Q: What does r²SCAN give for orthorhombic BaHo<sub>2</sub>O<sub>5</sub>Zn (Pnma, no. 62)?
A: The B<sub>0</sub> is 144 GPa.

Q: What does r²SCAN give for tetragonal Ga<sub>8</sub>MgZn<sub>5</sub> (I-4, no. 82)?
A: The B<sub>0</sub> is 61 GPa.

Task: estimate the r2SCAN+rVV10 result for monoclinic InSiTe<sub>3</sub> (C2/m, no. 12).
Answer: B<sub>0</sub> 26 GPa

Q: What does r²SCAN give for orthorhombic FeLaSi<sub>2</sub> (Cmcm, no. 63)?
A: The B<sub>0</sub> is 96 GPa.

Task: estimate the r²SCAN result for monoclinic KS<sub>4</sub>SiY (P2<sub>1</sub>, no. 4).
Answer: B<sub>0</sub> 27 GPa

Q: What does r²SCAN give for Sc3AgAl3Sn2 (P-62m)?
A: The B<sub>0</sub> is 85 GPa.

Q: What does r²SCAN give for Sc12Ni6P (Im-3)?
A: The B<sub>0</sub> is 82 GPa.

Q: What does r²SCAN give for Zr4Os2C (Fd-3m)?
A: The B<sub>0</sub> is 194 GPa.

Task: estimate the r²SCAN result for rhombohedral F<sub>6</sub>PdRh (R-3, no. 148).
Answer: B<sub>0</sub> 55 GPa

Q: What does r²SCAN give for orthorhombic GeSiZr<sub>3</sub> (Cmmm, no. 65)?
A: The B<sub>0</sub> is 134 GPa.

Task: estimate the r²SCAN result for TiNiSi-type RuScSi.
Answer: B<sub>0</sub> 162 GPa

Task: estimate the r²SCAN result for tetragonal Al<sub>8</sub>Cr<sub>4</sub>Sm (I4/mmm, no. 139).
Answer: B<sub>0</sub> 97 GPa

Task: estimate the r²SCAN result for trigonal IrPtSn<sub>2</sub> (P-3m1, no. 164).
Answer: B<sub>0</sub> 158 GPa

Q: What does r²SCAN give for orthorhombic NiRh<sub>3</sub>V<sub>2</sub> (Cmmm, no. 65)?
A: The B<sub>0</sub> is 245 GPa.

Q: What does r²SCAN give for monoclinic Fe<sub>2</sub>Hf<sub>3</sub>Sc<sub>2</sub> (C2/m, no. 12)?
A: The B<sub>0</sub> is 95 GPa.

Q: What does r²SCAN give for orthorhombic AgMn<sub>3</sub>Pd<sub>4</sub> (Pmmm, no. 47)?
A: The B<sub>0</sub> is 141 GPa.